Calculated properties

We ran r²SCAN+rVV10 on the reaction Si-Si + HCl → Si-Cl + H-Si of one molecule with one Si-Si bond in a-SiC:H with 42 at.% H (modeled as Si40C44H60) (at one 2.4 Å bond picked as typical, with the attacked Si bonded to 1 H, 1 C and 2 Si, and the leaving Si to 3 C and 1 Si at angles of 89°, 111° and 119° to the bond, at the transition state) (remark: the glass is a bond-switching model; other bonds change too; the highest of 2 saddles) and found that its net charge on the attacked Si by Bader partitioning is 1.89 e, its partial charge (Bader) on the leaving Si is 2.68 e, its net Bader charge on the reacting molecule's Cl is -0.68 e and its Bader charge of the transferred hydrogen is -0.72 e.